{"compound": "Ge1 Te1", "system": "2D form", "method": "WC", "computed band gap [eV]": 0.60}
{"compound": "Mg1 O2 Zn1", "space_group": "P-4m2", "system": "+1% biaxial strain in the (001) plane", "method": "SCAN", "volume [Å³ per atom]": 11.7}
{"compound": "Ag2 As1 Bi1 K4", "space_group": "Amm2", "method": "DFT-LDA", "remark": "doubtful: it includes the strain energy of another functional's geometry", "energy of formation [eV per atom]": -0.36}
{"compound": "Cd2 In2 O5", "space_group": "P-3m1", "method": "DFT-LDA", "remark": "doubtful: it includes the strain energy of another functional's geometry", "energy of formation [eV per atom]": -1.56}
{"compound": "Ga2 Sr1", "space_group": "P6/mmm", "method": "revPBE", "energy of formation [eV per atom]": -0.56}
{"compound": "Lu1 O6 Sc3", "space_group": "R3", "method": "MACE-MPA-0 (machine-learned potential)", "remark": "without LO-TO splitting", "top optical phonon [cm⁻¹]": 608}
{"compound": "F8 Hf1 Zr1", "space_group": "C222", "method": "PBE+D3(BJ)", "remark": "doubtful", "hole mass (harmonic mean over directions) [m_e]": 4.814}
{"compound": "Se1 Sn2 Te1", "space_group": "R-3m", "system": "+6.75% shear strain between [1-100] and [0001]", "method": "GGA-PBE", "energy relative to the unstrained cell [meV/atom]": 19.51, "shear stress [GPa]": 3.119}
{"compound": "WCrS2Se2", "space_group": "P3m1", "system": "-3% biaxial strain in the (0001) plane, other dimensions held", "method": "PBE+D3(BJ)", "computed band gap [eV]": 0.43}
{"compound": "MnP-type FeP", "space_group": "Pnma", "system": "-0.5% biaxial strain in the (001) plane", "method": "GGA-PBE", "largest spin moment on one atom [μB]": 0.661, "energy relative to the unstrained cell [meV/atom]": 0.741, "mean in-plane stress, positive in tension [GPa]": -1.967, "lab value": "unstrained FeP (MnP type, Pnma): ordered moment 0.41 μB (for Fe, double helix)"}
{"compound": "B1 Co1 Fe1", "space_group": "Ima2", "system": "-0.8% biaxial strain in the (001) plane", "method": "MACE-MPA-0 (machine-learned potential)", "volume [Å³ per atom]": 8.7}
{"compound": "Ca3 Mn1 Re1 Se7", "space_group": "I4mm", "method": "GGA-PBEsol", "energy of formation [eV per atom]": -0.82}
{"compound": "Fe7CoNi6", "space_group": "P4/mmm", "method": "GGA-PBEsol", "volume [Å³ per atom]": 10.7}
{"compound": "Mo2 Nb1 Se8 W1", "space_group": "P-6m2", "method": "GGA-PBEsol", "density of states within about 0.4 eV of the Fermi level [states/eV per atom]": 0.218}
{"compound": "In4 S1 Se2 Te1", "space_group": "P3m1", "method": "PET-MAD-S 1.6+D3(BJ) (machine-learned potential)", "volume [Å³ per atom]": 29.8}
{"compound": "In2 S4 Zn1", "space_group": "I-4", "method": "SevenNet-l3i5 (machine-learned potential)", "bulk modulus [GPa]": 33}
{"compound": "Ga1 In3 P4", "space_group": "P-4m2", "system": "-0.8% biaxial strain in the (001) plane", "method": "PBE+D3", "energy relative to the unstrained cell [meV/atom]": 1.055, "mean in-plane stress, positive in tension [GPa]": -0.768}
{"compound": "L12 Ni3Pt", "space_group": "Pm-3m", "method": "PET-OMat-S (machine-learned potential)", "shear modulus (Hill average) [GPa]": 89.01, "Young's modulus (Hill average) [GPa]": 233.5, "elastic constant C11 [GPa]": 284.1, "elastic constant C12 [GPa]": 168.0, "elastic constant C44 [GPa]": 118.5, "Poisson's ratio (Hill average)": 0.312}
{"compound": "FeMo2", "space_group": "P-3m1", "system": "P-3m1 order with 42% unlike pairs", "method": "GGA-PBE", "remark": "doubtful: it includes the strain energy of another functional's geometry", "energy of formation [eV per atom]": 0.13}
{"compound": "Co4 Ni1 Rh2", "space_group": "Imm2", "method": "GGA-PBE", "volume [Å³ per atom]": 12.0}
{"compound": "MgZn2O3", "space_group": "R3", "system": "at 5 GPa", "method": "GGA-PBEsol", "hole mass (harmonic mean over directions) [m_e]": 0.715}
{"compound": "Se3 Te1 W2", "space_group": "Pmn21", "method": "PBE+D3(BJ)", "energy of formation [eV per atom]": -0.42}
{"compound": "Ge2 Pb1 Se5 Si1", "space_group": "Cm", "method": "DFT-LDA", "remark": "doubtful: it includes the strain energy of another functional's geometry", "energy of formation [eV per atom]": -0.17}
{"compound": "C1 Ge1 Si1 Sn1", "space_group": "P3m1", "method": "GGA-PBE", "density of states within about 0.2 eV of the Fermi level [states/eV per atom]": 0.057}